Calculated properties

rhombohedral Cu$_3$Pt$_5$ [R$\bar{3}$m, No. 166], palladium on the platinum site (site 2 of 3), with 5% palladium / r2SCAN meta-GGA / average DOS within approximately ±0.4 eV of the Fermi level 0.689 states/eV per atom
orthorhombic Sn$_3$CoFe$_2$ [Cmmm, No. 65], platinum on the cobalt site, sublattice concentration 1/6 / r2SCAN meta-GGA / substitution energy E$_{sub}$ -0.6 eV